{"compound": "low-density amorphous structure of InGaZnO4 at 5.53 grams per cubic centimetre", "system": "O atom (bonded to 3 In and 1 Ga at 1.92 to 2.27 Å), quenched sample no. 3, free of defects", "method": "r²SCAN with semicore states", "remark": "such values missed their lab check; a learned potential made the glass", "¹⁷O QCC (C_Q) [MHz]": 1.41}
{"compound": "gas-phase ion-pair formation e⁻ + InMe2(NH3) → InMe2⁻ + NH3⁺ + e⁻", "method": "CCSD(T)//ωB97X-D3(BJ)", "remark": "not checked against measurements", "thermochemical threshold Eth(0 K) [eV]": 9.33}
{"compound": "FE Hf0.5Zr0.5O2(111) (Pca2_1) between (111)-oriented rhodium plates with no voltage across them", "system": "4 cation planes thick, ordered alloy, fcc Rh strained to fit the film, abrupt single-domain model, polarization counted from cubic fluorite, at the interface that the polarization points away from", "method": "r²SCAN+rVV10", "remark": "not checked against measurements", "areal density of O(film)–Rh(electrode) contacts [per nm²]": 11.0, "minimum O(film)–Rh(electrode) interatomic distance d_min [Å]": 1.97, "average O(film)–Rh(electrode) contact distance [Å]": 2.18, "areal density of Zr(film)–Rh(electrode) contacts [per nm²]": 17.7, "minimum Zr(film)–Rh(electrode) interatomic distance d_min [Å]": 2.94, "average Zr(film)–Rh(electrode) contact distance [Å]": 3.45}
{"compound": "nickel monosilicide (NiSi)", "space_group": "Pnma, no. 62", "system": "unsupported nanowire of diameter 0.77 nm with its axis along [100], made, wire stoichiometry Ni10Si10, 20 atoms in the 1D unit cell", "method": "RPBE on rescaled r²SCAN geometries", "remark": "not checked against measurements; partly reconstructed from the ideal cut", "E − E_bulk per atom at 0 K [eV atom⁻¹]": 0.630, "excess energy per unit nominal surface area at 0 K [J/m2]": 1.58}
{"compound": "clean W(110) surface", "system": "O atom (in CH3O2S; bonded to S, and to W of the surface; one of 2 alike) of reacted MeSO3H (split into CH3O2S (on W) and OH (on W)), surface coverage 0.88 nm⁻²", "method": "PBEsol ΔSCF on r²SCAN+rVV10 geometries", "remark": "its lab check passed, but had no case like this; other products may be lower", "oxygen 1s electron binding energy below the Fermi level after calibration against a single experimental peak [eV]": 531.51}
{"compound": "amorphous oxide of In and Ga in the atomic ratio 1:2", "system": "In atom (neighbours O at 2.13, 2.18, 2.22, 2.25 and 2.26 Å; H at 2.06 Å; nearest metal Ga at 3.08 Å; 2.06 Å from the defect) at an O vacancy holding one H (charge 0; as H on metal; the missing O was bonded to 2 In and 1 Ga; nearest metals Ga at 1.8 Å, In at 2.2 Å, In at 2.3 Å, Ga at 3.0 Å and Ga at 3.4 Å)", "method": "HSE06 on r²SCAN geometries", "remark": "not checked against measurements; a learned potential made the glass; this method's Ga and In couplings were 30 to 70% too small in two measured radicals; the isotropic part lacks core polarization; this form is never the stable one in HSE06", "isotropic ¹¹⁵In HFCC [MHz]": 77.5, "¹¹⁵In hyperfine coupling tensor principal component (smallest in magnitude) [MHz]": 70.4, "second-strongest principal hyperfine coupling to the indium-115 nucleus [MHz]": 71.4, "largest-magnitude eigenvalue of the In-115 hyperfine matrix [MHz]": 90.8}
{"compound": "diamond cubic elemental silicon", "system": "gold–fluorine complex (Au_Si–F_i), total magnetization (μB): 1 for q = +1, 2 for q = 0", "method": "DD-r²SCAN", "remark": "it has rearranged away from the named sites; the spin is unsure; such values missed their lab check", "structural relaxation energy of the q = +1 state from the atomic positions of the q = 0 state [eV]": 0.10, "Huang–Rhys S of the final charge state +1 after a vertical transition at the geometry of charge state 0": 8.1, "effective phonon energy ħΩ in charge state +1, along the +1/0 configuration coordinate [meV]": 13, "structural relaxation energy of the q = 0 state from the atomic positions of the q = +1 state [eV]": 0.09, "Huang–Rhys S of the final charge state 0 after a vertical transition at the geometry of charge state +1": 8.1, "effective phonon energy ħΩ in charge state 0, along the +1/0 configuration coordinate [meV]": 12}
{"compound": "gallium dangling bond back-bonded to three nitrogen atoms near the interface of SiO2 on polar Al0.25Ga0.75N faces", "system": "0.6 Å into the Al0.25Ga0.75N from interface 1, the metal face, (0001), of Al0.25Ga0.75N against SiO2, total charge 0, reaction: among the atoms of Ga• + HF, a step that breaks O-H and forms O-H", "method": "r²SCAN + harmonic transition-state theory", "remark": "one path at one site in one model; a more direct path may be much lower; more than one step, with one saddle converged; the reactants have a lower arrangement; only H's modes are counted; no tunnelling; not checked against measurements", "hydrogen/deuterium rate ratio of the forward reaction at 125 °C": 4.4, "hydrogen/deuterium rate ratio of the forward reaction at 400 °C": 2.3}